{"formula": "CTe₂", "sg": "P4₂/mnm", "xc": "rMS-RPBEl", "effective mass of electrons [m_0]": 0.64}
{"formula": "FeCoNi", "sg": "P3m1", "case": "in the unit cell of RuCoNi", "xc": "v2-sregTM", "D(E) averaged from about 0.2 eV below to about 0.2 eV above EF [states/eV per atom]": 1.071, "spin polarization near EF [%]": -71.50, "largest atomic spin magnetic moment [μB]": 2.693}
{"formula": "CdO", "sg": "P4₂/mmc", "xc": "HSE06", "D(E) averaged from about 0.2 eV below to about 0.2 eV above EF [states/eV per atom]": 0.026}
{"formula": "HgMg₄SeTe₄", "sg": "Cm", "case": "external pressure of 4.5 GPa", "xc": "PET-MAD-S 1.6 (machine-learned potential)", "cell volume per atom [Å3/atom]": 29.5}
{"formula": "FePO₄", "sg": "I4₁/a", "case": "external pressure of 6 GPa", "xc": "PBEsol+SOC", "net magnetic moment μ [μB per atom]": 0.83}
{"formula": "CdNiC₂O₆", "sg": "R3̄", "xc": "HISS", "calculated VBM–CBM gap [eV]": 6.25}
{"formula": "Mg₂CuAlTe₄", "sg": "I4̄2m", "xc": "MACE-MPA-0 (machine-learned potential)", "Hill shear modulus [GPa]": 15.64, "Young's modulus (Voigt–Reuss–Hill average) [GPa]": 41.86, "elastic stiffness constant C11 [GPa]": 54.66, "elastic stiffness constant C12 [GPa]": 34.88, "elastic stiffness constant C13 [GPa]": 37.79, "elastic stiffness constant C33 [GPa]": 59.27}
{"formula": "CSe₂", "sg": "P4₂/mnm", "case": "external pressure of 1.5 GPa", "xc": "r²SCAN+D4", "calculated VBM–CBM gap [eV]": 1.96}
{"formula": "Pt₂NiZn", "sg": "I4/mmm", "case": "spin-paired calculation", "xc": "LDA", "D(E) averaged from about 0.4 eV below to about 0.4 eV above EF [states/eV per atom]": 1.208}
{"formula": "HfCrNi₆", "sg": "Pmm2", "case": "in the unit cell of TaCrNi₆", "xc": "PBEsol", "net magnetic moment μ [μB per atom]": 0.00}
{"formula": "CaSbTe2F", "sg": "P4/nmm", "case": "on the lattice of CaSbSe2F", "xc": "rev-vdW-DF2", "average distance from each atom to its closest neighbor [Å]": 2.589, "d_avg (Te site to first-shell neighbours) [Å]": 2.821}
{"formula": "Bi₂WO₆", "sg": "Aea2", "xc": "DD-RSH-CAM", "calculated VBM–CBM gap [eV]": 4.20}
{"formula": "Nb₂WSi₃C₆", "sg": "P3m1", "case": "+6.75% [112̄0]/[0001] shear strain", "xc": "r2SCAN", "average distance from each atom to its closest neighbor [Å]": 1.940, "shortest C–X distance (X in the first shell) [Å]": 1.893, "maximum first-shell C–neighbour separation r_max [Å]": 2.170}
{"formula": "Ti₃Mo₅", "sg": "Cmmm", "xc": "PBEsol", "mass per unit volume [g/cm^3]": 8.478, "average distance from each atom to its closest neighbor [Å]": 2.694, "cell parameter a [Å]": 6.251, "lattice constant b [Å]": 8.781, "lattice parameter c [Å]": 4.448, "d_avg (Mo site to first-shell neighbours) [Å]": 2.853}
{"formula": "TaNbSe", "sg": "P4mm", "xc": "LDA", "remark": "doubtful: it includes the strain energy of another functional's geometry", "E_f [eV atom⁻¹]": -0.52}
{"formula": "TiCo₃Al₅", "sg": "Imm2", "xc": "r2SCAN", "E_f [eV atom⁻¹]": -0.21}